Formula; Symmetry; Case; Method; Remark; Energy of formation [eV]
orthorhombic InGa3Al3Sb7; #44; neutral Al_Ga (site 3 of 3), supercell size: 28 atoms, reference: pure elements; HSE06; doubtful: it includes the strain energy of another functional's geometry; -0.09
SrYBS4; P21/m; neutral B vacancy, 28-atom cell, from the pure elements; r²SCAN; -; 3.74
LaLuCu2O2Se2; P4mm; neutral O vacancy, 32-atom cell, from the pure elements; SevenNet-0 (machine-learned potential); -; 5.46
trigonal CsKSeF6; #149; neutral Cs_i, supercell size: 27 atoms, reference: pure elements; AM05; -; -1.06
hexagonal ScCuIn; #194; neutral Sc_i, supercell size: 36 atoms, reference: pure elements; GGA-PBEsol; -; 1.40
trigonal TaPt2S2Se4; #156; neutral Ta_Pt (next to 3 S and 3 Se), supercell size: 36 atoms, reference: pure elements; r2SCAN+D3(BJ); -; -0.97
HfCuAl2; P4/mmm; neutral Cu-on-Hf antisite, 32-atom cell, from the pure elements; HSE06; doubtful: it includes the strain energy of another functional's geometry; 1.96
tetragonal RuCoNi2Al4; #123; neutral Al_Co, supercell size: 32 atoms, reference: pure elements; SevenNet-l3i5 (machine-learned potential); -; 1.77